Calculated properties

We ran HSE06 ΔSCF on r2SCAN geometries on Ga on In's site next to Mo on In's site in bixbyite In2O3 in Ia-3 (charge +3, on the In site with 6 O at 2.13 to 2.23 Å, atom: O with 1 Mo at 1.81 Å and 2 In at 2.30 to 2.39 Å, 1.8 Å from the defect) (remark: such values missed their lab check) and found that its O 1s XPS chemical shift relative to the defect-free host is 1.88 eV.

When a surface O atom (bonded to 3 La, and to Al of the adsorbate; 0.7 Å below the adsorbate-free surface's top heavy atom) beside the adsorbed product of the step O-H* + AlEt3 → O-AlEt2* + C2H6 on (0001)-oriented hexagonal La₂O₃ with a hydroxylated surface carrying 10.0 OH sites per nm² (adsorbate coverage of 0.83 per nm²) is calculated with HSE06 ΔSCF on r2SCAN+rVV10 geometries (remark: its lab check passed, but had no case like this; one of several forms of this termination; the surface is metastable, as it has a lower form; the substrate's O line converged slowly; the product may have lower forms; a little less sure, as it converged slowly), the O 1s CLS relative to the substrate component is 0.69 eV.